apatite-type Sr5As3O12F by r²SCAN -> electrons' distance to the next band at their edge 1.64 eV, holes' least distance to the next band, among the states near their edge 0.00 eV, hole mass in the lightest direction 7.59 mₑ, hole mass in the heaviest direction 22.74 mₑ, distance from the holes' edge to the other spin's 0.00 eV, holes' distance to the next band at their edge 0.06 eV
orthorhombic HfCaO3 (Pnma) by r²SCAN -> electrons' distance to the next band at their edge 0.15 eV, holes' least distance to the next band, among the states near their edge 0.00 eV, hole mass in the lightest direction 0.70 mₑ, hole mass in the heaviest direction 3.67 mₑ, distance from the holes' edge to the other spin's 0.00 eV, holes' distance to the next band at their edge 0.05 eV
β-HfMo2O8 (C2/c) by r²SCAN -> electrons' distance to the next band at their edge 0.30 eV, holes' least distance to the next band, among the states near their edge 0.00 eV, hole mass in the lightest direction 2.48 mₑ, hole mass in the heaviest direction 7.01 mₑ, distance from the holes' edge to the other spin's 0.00 eV, holes' distance to the next band at their edge 0.06 eV
SrTi4O9 (Pmmn) by r²SCAN -> electrons' distance to the next band at their edge 0.02 eV, holes' least distance to the next band, among the states near their edge 0.00 eV, hole mass in the lightest direction 5.03 mₑ, hole mass in the heaviest direction 32.86 mₑ, distance from the holes' edge to the other spin's 0.00 eV, holes' distance to the next band at their edge 0.00 eV
tetragonal SnGeO4 (I-4) by r²SCAN+rVV10 -> electrons' distance to the next band at their edge 4.99 eV, holes' least distance to the next band, among the states near their edge 0.00 eV, hole mass in the lightest direction 7.08 mₑ, hole mass in the heaviest direction 9.68 mₑ, distance from the holes' edge to the other spin's 0.00 eV, holes' distance to the next band at their edge 0.21 eV
monoclinic InMg2AgS4 (Cm) by r²SCAN+rVV10 -> electrons' distance to the next band at their edge 1.84 eV, holes' least distance to the next band, among the states near their edge 0.33 eV, hole mass in the lightest direction 0.41 mₑ, hole mass in the heaviest direction 48.04 mₑ, distance from the holes' edge to the other spin's 0.00 eV, holes' distance to the next band at their edge 0.67 eV
monoclinic TlKSiSe3 (C2/m) by r²SCAN+rVV10 -> electrons' distance to the next band at their edge 1.34 eV, holes' least distance to the next band, among the states near their edge 0.12 eV, hole mass in the lightest direction 0.52 mₑ, hole mass in the heaviest direction 3.45 mₑ, distance from the holes' edge to the other spin's 0.00 eV, holes' distance to the next band at their edge 0.31 eV
RbCaF3 (Pm-3m) by r²SCAN -> electrons' distance to the next band at their edge 2.25 eV, holes' least distance to the next band, among the states near their edge 0.00 eV, hole mass in the lightest direction 5.24 mₑ, hole mass in the heaviest direction 5.24 mₑ, distance from the holes' edge to the other spin's 0.00 eV, holes' distance to the next band at their edge 0.00 eV
trigonal TiLi2Cl6 (P-31m) by r²SCAN+rVV10 -> electrons' distance to the next band at their edge 0.15 eV, holes' least distance to the next band, among the states near their edge 0.07 eV, hole mass in the lightest direction 0.65 mₑ, hole mass in the heaviest direction 5.35 mₑ, distance from the holes' edge to the other spin's 0.00 eV, holes' distance to the next band at their edge 0.18 eV
SnWO4 (Pnna) by r²SCAN -> electrons' distance to the next band at their edge 0.05 eV, holes' least distance to the next band, among the states near their edge 0.00 eV, hole mass in the lightest direction 2.41 mₑ, hole mass in the heaviest direction 4.21 mₑ, distance from the holes' edge to the other spin's 0.00 eV, holes' distance to the next band at their edge 0.18 eV
cubic perovskite BaSiO3 by r²SCAN -> electrons' distance to the next band at their edge 3.97 eV, holes' least distance to the next band, among the states near their edge 0.00 eV, hole mass in the lightest direction 1.67 mₑ, hole mass in the heaviest direction 1.67 mₑ, distance from the holes' edge to the other spin's 0.00 eV, holes' distance to the next band at their edge 0.00 eV
monoclinic MoCaN3 (C2/m) by r²SCAN -> electrons' distance to the next band at their edge 0.90 eV, holes' least distance to the next band, among the states near their edge 0.28 eV, hole mass in the lightest direction 1.23 mₑ, hole mass in the heaviest direction 24.22 mₑ, distance from the holes' edge to the other spin's 0.00 eV, holes' distance to the next band at their edge 0.68 eV
trigonal ZrLi2Cl6 (P-31m) by r²SCAN+rVV10 -> electrons' distance to the next band at their edge 0.14 eV, holes' least distance to the next band, among the states near their edge 0.09 eV, hole mass in the lightest direction 0.73 mₑ, hole mass in the heaviest direction 5.16 mₑ, distance from the holes' edge to the other spin's 0.00 eV, holes' distance to the next band at their edge 0.19 eV
TiSn2O4 (P42/mbc) by r²SCAN+rVV10 -> electrons' distance to the next band at their edge 0.15 eV, holes' least distance to the next band, among the states near their edge 0.00 eV, hole mass in the lightest direction 1.00 mₑ, hole mass in the heaviest direction 1.58 mₑ, distance from the holes' edge to the other spin's 0.00 eV, holes' distance to the next band at their edge 0.28 eV
Ba2In2O5 (Ima2) by r²SCAN -> electrons' distance to the next band at their edge 2.52 eV, holes' least distance to the next band, among the states near their edge 0.50 eV, hole mass in the lightest direction 0.43 mₑ, distance from the holes' edge to the other spin's 0.00 eV, holes' distance to the next band at their edge 0.57 eV
orthorhombic Au2Se3O10 (Cmc2_1) by r²SCAN+rVV10 -> electrons' distance to the next band at their edge 0.40 eV, holes' least distance to the next band, among the states near their edge 0.00 eV, hole mass in the lightest direction 1.79 mₑ, hole mass in the heaviest direction 33.67 mₑ, distance from the holes' edge to the other spin's 0.00 eV, holes' distance to the next band at their edge 0.07 eV
monoclinic TlKGeS3 (C2/m) by r²SCAN+rVV10 -> electrons' distance to the next band at their edge 1.45 eV, holes' least distance to the next band, among the states near their edge 0.18 eV, hole mass in the lightest direction 0.51 mₑ, hole mass in the heaviest direction 4.41 mₑ, distance from the holes' edge to the other spin's 0.00 eV, holes' distance to the next band at their edge 0.43 eV
zinc-blende GeSi (F-43m) by r²SCAN -> electrons' distance to the next band at their edge 0.74 eV, holes' least distance to the next band, among the states near their edge 0.00 eV, hole mass in the lightest direction 0.26 mₑ, hole mass in the heaviest direction 0.26 mₑ, distance from the holes' edge to the other spin's 0.00 eV, holes' distance to the next band at their edge 0.00 eV
Aurivillius-phase Nb2Bi2BaO9 by a calculation of effective masses (r²SCAN on HSE06's structure, without spin-orbit coupling) -> electrons' distance to the next band at their edge 0.05 eV, holes' least distance to the next band, among the states near their edge 0.00 eV, hole mass in the lightest direction 1.75 mₑ, distance from the holes' edge to the other spin's 0.00 eV, holes' distance to the next band at their edge 0.01 eV
rutile GeO2 (P42/mnm) by r²SCAN -> electrons' distance to the next band at their edge 4.17 eV, holes' least distance to the next band, among the states near their edge 0.72 eV, hole mass in the lightest direction 1.23 mₑ, hole mass in the heaviest direction 1.88 mₑ, distance from the holes' edge to the other spin's 0.00 eV, holes' distance to the next band at their edge 0.82 eV
Cd2SnGeP4 (I-4) by r²SCAN -> electrons' distance to the next band at their edge 0.75 eV, holes' least distance to the next band, among the states near their edge 0.06 eV, hole mass in the lightest direction 0.32 mₑ, hole mass in the heaviest direction 0.50 mₑ, distance from the holes' edge to the other spin's 0.00 eV, holes' distance to the next band at their edge 0.14 eV
orthorhombic MoYB4 (Pbam) by r²SCAN+rVV10 -> electrons' distance to the next band at their edge 0.35 eV, holes' least distance to the next band, among the states near their edge 0.00 eV, hole mass in the lightest direction 0.22 mₑ, hole mass in the heaviest direction 2.31 mₑ, distance from the holes' edge to the other spin's 0.00 eV, holes' distance to the next band at their edge 0.34 eV
Lu4Al2O9 (P21/c) by r²SCAN -> electrons' distance to the next band at their edge 1.32 eV, holes' least distance to the next band, among the states near their edge 0.00 eV, hole mass in the lightest direction 6.35 mₑ, hole mass in the heaviest direction 20.6 mₑ, distance from the holes' edge to the other spin's 0.00 eV, holes' distance to the next band at their edge 0.02 eV
tetragonal Zn2SeS (P-4m2) by r²SCAN+rVV10 -> electrons' distance to the next band at their edge 1.25 eV, holes' least distance to the next band, among the states near their edge 0.00 eV, hole mass in the lightest direction 0.62 mₑ, hole mass in the heaviest direction 0.72 mₑ, distance from the holes' edge to the other spin's 0.00 eV, holes' distance to the next band at their edge 0.00 eV